Computed values

[r2SCAN] Mo substituting for Hf in amorphous Hf41Si11N48, mean over sites (remark: not checked against measurements; a learned potential made the glass; the electronic state varies in some hops; some hops differ from the host atom's; sites were chosen for an easy hop of the host's atom): ΔQ relative to Hf self-diffusion (ΔE_m − E_b, vacancy mechanism, E_b > 0 for attraction) = 0.15 eV